First-principles data

| Formula | Symmetry | Case | Theory | Remark | Result |
|---|---|---|---|---|---|
| SiH3SiH2 adsorbed on the Si-terminated HfSi(210) surface (b < c < a) | - | - | RPBE//rev-vdW-DF2 | the same calculation in rev-vdW-DF2 missed its lab check | formation energy (reference species: SiH4(g), H2(g)) -0.88 eV |
| gas-phase dipolar dissociation e⁻ + Mg(OAc) → Mg⁺ + OAc⁻ + e⁻ | - | - | r2SCAN-D4//ωB97X-D3(BJ) | not checked against measurements | thermodynamic energy threshold E_thr at 0 K 8.09 eV |
| oxygen vacancy in amorphous indium–gallium–zinc oxide (In:Ga:Zn atomic ratio 3:2:1) | - | mean over 4 sampled sites with 2 In + 1 Ga around O, Fermi level at the conduction band bottom, relative to ½O2 | HSE06 | a learned potential made the glass; not checked against measurements | E^f (q = +2) 2.66 eV |
| amorphous SiO2 with 4.1 OH/nm² | - | band of the O-H stretch of weakly hydrogen-bonded OH bonded to Si (the higher in wavenumber of 2 such; one mode per cell) at the reacting site before the step O-H* + O-MoCl4* → (O)2MoCl3* + HCl (earlier: MoCl5 binds at O-H and loses Cl as HCl), 1.5 nm² supercell | PBEsol | such values missed their lab check in r2SCAN+rVV10; one small patch, and a learned potential made the glass | harmonic vibrational wavenumber ν̃ 3568 cm^-1 |
| a C dangling bond (backed by three Si) with added Cl near the interface of SiO2 on the polar faces of 4H-SiC | - | 0.9 Å into the 4H-SiC from interface 2, the C face, (000-1), of 4H-SiC against SiO2 | HSE06 | one site in one model; shallow levels aren't counted; a lower structure may be missing | energetically favored charge state across the whole 4H-SiC bandgap 0.00 e |
| hexagonal La2O3 | P-3m1 | lanthanum-site tin | r2SCAN with HSE06 band edges | such peaks were too low in GaN; this method missed its lab check on levels | PL peak position for radiative hole capture by the -1 charge state 1.54 eV |
| gas-phase oxygen atom transfer reaction MoO2F2 + CO → MoOF2 + CO2 | - | - | transition-state theory with Eckart tunneling on ωB97M-V//ωB97X-D3(BJ) | this method missed its lab check on rates; needs a change of spin, so may be far slower | log10 of the ratio of the singlet-path reaction rate to the collision rate at 100 °C in the high-pressure limit -21.8; log10 of the ratio of the singlet-path reaction rate to the collision rate at 200 °C in the high-pressure limit -18.1; log10 of the ratio of the singlet-path reaction rate to the collision rate at 300 °C in the high-pressure limit -15.7; log10 of the ratio of the singlet-path reaction rate to the collision rate at 400 °C in the high-pressure limit -14.0 |
| gaseous Sn(OH)(OiPr) | - | name: hydroxo(isopropoxo)tin | ωB97X-D3(BJ) | - | Hirshfeld charge on Sn 0.50 e; total Hirshfeld charge on the hydroxido ligand -0.25 e; q_Hirshfeld(OiPr) -0.25 e |
| single cobalt atom on the (111) face of iridium | - | unreacted with the surface | RPBE | the same calculation in r2SCAN+rVV10 missed its lab check | energy released on adsorbing a free atom from vacuum (positive if exothermic) 3.43 eV |
| adsorbed CH2CCH on the Si-terminated (011) facet of PtSi (axes chosen so that b < a < c) | - | - | r2SCAN+rVV10//rev-vdW-DF2 | the same calculation in rev-vdW-DF2 missed its lab check | formation energy (reference species: CH4(g), H2(g)) 3.86 eV |
| Zr in place of one Cu atom 1.0 Å below the Al-terminated θ-CuAl2(001) surface | - | Zr relaxes off the site | rev-vdW-DF2 | a whole plane shifted sideways, so it may depend on the slab's size | perpendicular height of zirconium measured from the outermost atoms of the clean surface -0.53 Å; shift of Zr from its lattice site 0.81 Å; shortest Zr–Al distance 2.80 Å; shortest Zr–Cu distance 2.94 Å; Bader charge of the zirconium atom 0.82 e; maximum atomic displacement d_max in the host 1.38 Å |
| O at the Σ5 (001) twist GB in fcc Cu | - | one solute per 0.64 nm² of boundary area | RPBE | only its sign in r2SCAN was checked against measurements | ΔW_sep per solute atom (Rice-Wang), solute at the most stable site of either fracture surface, negative for embrittlement -1.37 eV |
| Mo(100) slab with a single In-for-Mo substitution at 4.6 Å depth | - | - | rev-vdW-DF2 | this method missed its lab check on pure metals | reaction energy of In-for-Mo substitution by InH3 gas, with 3/2 H2(g) and solid Mo as by-products -0.72 eV |
| amorphous Al2O3 with 7.2 OH/nm² | - | bis(ethylcyclopentadienyl)ruthenium adsorbed on a full inhibitor layer of acetylacetone (enol) (bound by Hacac + OH* → C5H7O2* + H2O; 3.6 per nm²), 1.11 nm² surface unit cell | transition-state theory on rev-vdW-DF2//r2SCAN+rVV10 | not checked against measurements; crowded by its periodic images; one patch of a glass that a learned potential made; the slab has a lower form; with estimated vibrations | activation energy of non-dissociative desorption at 250 °C (Arrhenius) 0.55 eV; log10 of the molecular desorption rate constant in s⁻¹ at 150 °C 11.7; log10 of the molecular desorption rate constant in s⁻¹ at 250 °C 13.0 |
| gas-phase dissociation MnMe(CO)4⁻ → Mn(CO)4 + CH3⁻ | - | - | ωB97M-V//ωB97X-D3(BJ) | not checked against measurements; a ground state's spin is unsure | energy change on dissociation at 0 K 4.07 eV |
| H/Si(001)-(2×1), H-covered everywhere but the reaction site | - | reaction SiH3CH3(g) → SiH3* + CH3* (dissociative adsorption; SiH3 goes to the Ge atom and CH3 to the Si atom) at the two atoms of one dimer (bare Si and bare Ge), surface cell area 2.36 nm² | transition-state theory on ωB97M-V//r2SCAN+rVV10 with a CCSD(T) cluster correction | r2SCAN+rVV10 missed its lab check on barriers | log₁₀ of the first-order rate constant for reaction from the adsorbed state, in s⁻¹, at 800 °C 5.1; log₁₀ of the first-order rate constant for reaction from the adsorbed state, in s⁻¹, at 1000 °C 6.2 |
| a-Si3N4 slab terminated by NH2 (4.3 nm⁻²) and NH (4.3 nm⁻²) | - | reaction RuCpEt(CO)2 → RuC9H10O2* (in which the surface's Si-N bond parts; RuCpEt(CO)2 = dicarbonyl(cyclopentadienyl)(ethyl)ruthenium) at a full inhibitor layer of acetic acid (bound by AcOH + NH2* → C2H3O2* + NH3; 4.3 per nm²), less one molecule per cell,, 1.16 nm² surface unit cell | ωB97M-V//r2SCAN+rVV10 | not checked against measurements; its edge-sharing tetrahedra may be unusually reactive; one patch of a glass that a learned potential made; the slab has a lower form | TS energy relative to separated reactants 0.57 eV; barrier height measured from the adsorbed state 1.50 eV; shift of the transition-state energy by the inhibitor, inhibited less uninhibited surface, each at its best site 0.13 eV; reaction energy with the products still adsorbed, referenced to the separated reactants -0.87 eV |
| SiH3Cl adsorbed on Ti5Si3(0001) exposing both Si and Ti atoms | - | - | optB88-vdW//rev-vdW-DF2 | the same calculation in rev-vdW-DF2 missed its lab check on binding energies; the program warned about an electronic state | Gibbs adsorption energy within the harmonic approximation at 200 °C and 10 Pa -1.30 eV; Gibbs adsorption energy within the harmonic approximation at 300 °C and 10 Pa -1.04 eV; Gibbs adsorption energy within the harmonic approximation at 400 °C and 10 Pa -0.78 eV |
| GaAs(110) with an overlayer of HfO2 | - | As atom (bonded to 1 H at 1.51 Å and 3 Ga at 2.44 to 2.52 Å; 1.3 Å into the GaAs from the interface) in a stack | r2SCAN ΔSCF on HSE06 geometries | atoms' shifts narrowly missed their lab check; one small model of the interface | As 3d BE shift (reference: mean peak position inside the GaAs) 0.64 eV |
| In-Ga-Zn oxide (amorphous, 1:1:4 metal atomic ratio) | - | O atom (neighbours Zn at 1.96 Å (which has 4 O), Zn at 2.04 Å (5 O), In at 2.07 Å (5 O), Zn at 2.08 Å (4 O); 2.49 Å from the defect) at interstitial H (charge -1; as H on metal; nearest metals Ga at 1.5 Å, Ga at 2.3 Å, Zn at 2.5 Å, Zn at 3.0 Å and Ga at 3.1 Å) | HSE06 on r2SCAN geometries | such values missed their lab check; a learned potential made the glass; usually not the lowest form at this charge | C_Q(¹⁷O) 3.99 MHz; η (EFG) 0.57 |
| CCHCHCHCCHC* dissociation into CCHCHCHC* and CHC* on Ni(111) | - | - | rev-vdW-DF2 | this method missed its lab check | activation barrier relative to the adsorbed reactant 0.89 eV |
| SnPb3Zr5 | P6_3/mcm | relaxed using the r2SCAN functional | r2SCAN + SOC + Boltzmann transport with a constant mean free path | not checked against measurements | three-axis average of the transverse orbital MR at a field-mean free path product of 100 T nm 4.0 %; three-axis average of the transverse orbital MR at a field-mean free path product of 1000 T nm 84 %; longitudinal orbital magnetoresistance Δρ/ρ at Bℓ = 100 T nm, averaged over three axes 1.5 %; longitudinal orbital magnetoresistance Δρ/ρ at Bℓ = 1000 T nm, averaged over three axes 23 % |
| ligand-loss step Al(CH3CH(CH2)CH3)Cl_ads → AlCl_ads + CH3CH(CH2)CH3_ads on the Al/Rh-terminated RhAl(110) slab | - | - | optB88-vdW//rev-vdW-DF2 | the same calculation in rev-vdW-DF2 missed its lab check | activation barrier relative to the adsorbed reactant 0.51 eV |
| single gas-phase pair of neutral N and Ar atoms | - | lowest electronic state found, classical scattering, repulsive part of the potential, vs. center-of-mass energy | scalar-relativistic r2SCAN | not checked against measurements | σm at 100 eV 2.06 Å²; σm at 300 eV 1.17 Å²; σm at 1000 eV 0.483 Å²; σm at 3000 eV 0.189 Å² |